Computed values

At the r2SCAN on r2SCAN+rVV10 geometries level, an F atom (in BF2; bonded to B) of reacted BF3 (split into BF2 (on Hf and O) and F (on Hf)) on bare monoclinic HfO2(001) (coverage 0.95 per nm²) (remark: the surface is metastable, as it has a lower form; other products may be lower) shows a Q_Bader of F (ground state) of -0.83 e, a Bader charge of F with the core hole (hole charge included) of 0.00 e and a Bader electron gain ΔN of the adsorbate in response to core ionization (overestimates the transferred charge) of 0.19.
At the r2SCAN on r2SCAN+rVV10 geometries level, an F atom (bonded to Si of the surface; F-surface Si 1.61 Å) of reacted CF4 (split into CF2 (on N) and 2 × F (on Si)) on adsorbate-free β-Si3N4(0001) (areal coverage of 0.67 per square nanometer) (remark: the surface is metastable, as it has a lower form; other products may be lower) shows a Q_Bader of F (ground state) of -0.86 e, a Bader charge of F with the core hole (hole charge included) of -0.05 e and a Bader electron gain ΔN of the adsorbate in response to core ionization (overestimates the transferred charge) of 0.15.
At the r2SCAN on r2SCAN+rVV10 geometries level, an F atom (bonded to Si of the surface) of reacted F2 (split into CH3F (with CH3 from the slab, with no bond to the surface) and F (on Si)) on Si(111), with one CH3 on each top Si atom (coverage 0.87 per nm²) (remark: other products may be lower) shows a Q_Bader of F (ground state) of -0.88 e, a Bader charge of F with the core hole (hole charge included) of -0.08 e and a Bader electron gain ΔN of the adsorbate in response to core ionization (overestimates the transferred charge) of 0.20.
At the r2SCAN on r2SCAN+rVV10 geometries level, an F atom (bonded to Ti; one of 2 alike) of intact adsorbed TiF4 on Ru(0001), with a quarter layer of O in hcp hollows (2×2) (coverage 0.99 per nm²) (remark: a bond of the surface opens) shows a Q_Bader of F (ground state) of -0.64 e, a Bader charge of F with the core hole (hole charge included) of 0.01 e, a Bader electron gain ΔN of the adsorbate in response to core ionization (overestimates the transferred charge) of 0.50 and a range of initial-state F 1s core-level shifts among like atoms (max − min) of 0.31 eV.
At the r2SCAN meta-GGA level, a F–F defect pair (FO–FO) in cubic scandium sesquioxide (charge 0, atom: F with 4 Sc at 2.06 to 2.66 Å, 1 F at 2.35 Å and 2 O at 2.59 to 2.66 Å, part of the defect) shows a QTAIM atomic charge of F in the ground state of -0.82 e.
At the r2SCAN on r2SCAN+rVV10 geometries level, a surface F atom (bonded to 3 Zn; 1.3 Å below the adsorbate-free surface's top heavy atom) beside reacted MoF6 (split into F5MoO (with O from the slab, on Zn) and F (on Zn)) on wurtzite ZnO(10-10) fluorinated to 11.9 F/nm² (areal coverage of 0.75 per square nanometer) (remark: the surface is metastable, as it has a lower form; other products may be lower) shows a Q_Bader of F (ground state) of -0.76 e and a Bader charge of F with the core hole (hole charge included) of -0.04 e.
According to r2SCAN on r2SCAN+rVV10 geometries, an F atom (bonded to C, and to W of the surface; one of 3 alike) of intact adsorbed hexafluorobutadiene on pristine W(110) (areal coverage of 0.88 per square nanometer) (remark: at best metastable, as a reacted form is lower) has a Q_Bader of F (ground state) of -0.64 e, a Bader charge of F with the core hole (hole charge included) of -0.01 e, a Bader electron gain ΔN of the adsorbate in response to core ionization (overestimates the transferred charge) of 0.62 and a range of initial-state F 1s core-level shifts among like atoms (max − min) of 0.16 eV.
At the r2SCAN on r2SCAN+rVV10 geometries level, an F atom (bonded to C; F-C 1.33 Å) of intact adsorbed octafluorocyclobutane on clean AlN(10-10) slab (areal coverage of 1.08 per square nanometer) (remark: less sure, as electrons probably drifted into a level that the hole pulls down) shows a Bader charge of F with the core hole (hole charge included) of 0.04 e and a Bader electron gain ΔN of the adsorbate in response to core ionization (overestimates the transferred charge) of 0.15.
At the r2SCAN on r2SCAN+rVV10 geometries level, an F atom (bonded to C; one of 2 alike) of intact adsorbed CHF3 on (-111)-oriented monoclinic ZrO2 after surface hydroxylation (4.5 × 10¹⁴ OH/cm² in bridging sites) (areal coverage of 0.75 per square nanometer) shows a Q_Bader of F (ground state) of -0.66 e, a Bader charge of F with the core hole (hole charge included) of 0.09 e, a Bader electron gain ΔN of the adsorbate in response to core ionization (overestimates the transferred charge) of 0.08 and a range of initial-state F 1s core-level shifts among like atoms (max − min) of 0.05 eV.
According to r2SCAN on r2SCAN+rVV10 geometries, an F atom (bonded to Si of the surface; F-surface Si 1.61 Å) of reacted F2 (split into 2 × F (on Si)) on Si0.5Ge0.5(100)-(2×1), with one Cl on each dimer atom (coverage 0.82 per nm²) (remark: one random arrangement of the alloy; other products may be lower) has a Q_Bader of F (ground state) of -0.86 e, a Bader charge of F with the core hole (hole charge included) of -0.07 e and a Bader electron gain ΔN of the adsorbate in response to core ionization (overestimates the transferred charge) of 0.22.
At the r2SCAN meta-GGA level, decohesion at a (001) layer of fluorine atoms substituting for silicon in MoSi2 (moly disilicide) in I4/mmm, no. 139 (C11b structure, 2.44 F per nm² or 1 per 4 primitive cells of the plane, neutral cell, cut between atomic planes 1.33 Å apart, with Si outermost on both sides, with F in the crystal before cleaving) shows a Bader charge on F of -0.78 e, a minimum F-Mo distance of 2.168 Å and an out-of-plane expansion at the sheet of 0.06 Å.